Computed values

MACE-MPA-0 (machine-learned potential) gives ordered In₀.₅GaAl₀.₅S₃ (R3, rhombohedral) a VRH shear modulus G of 21.05 GPa, an aggregate Young's modulus Y (VRH) of 57.93 GPa, an elastic tensor component C11 of 127.2 GPa, an elastic tensor component C12 of 79.85 GPa, an elastic tensor component C13 of 42.15 GPa and an elastic tensor component C33 of 125.6 GPa.
GFN1-xTB (tight binding) gives Ga₄Al₃NAs₆ (R3m, rhombohedral) (at 1.5 GPa) a mean atomic volume of 20.9 Å³/atom.
LDA gives a 2D sheet of molybdenum(IV) sulfide (with the lattice vectors of MoSe₂) (remark: without LO-TO splitting) a highest optical phonon frequency at Γ of 457 cm⁻¹.
LDA+SOC predicts that SiGa (P6₃/mmc, hexagonal) has an electronic DOS in a window of about ±0.2 eV centered on the Fermi energy of 0.416 states/eV per atom and an avg. Fermi velocity vF of 12.06 10⁵ m/s.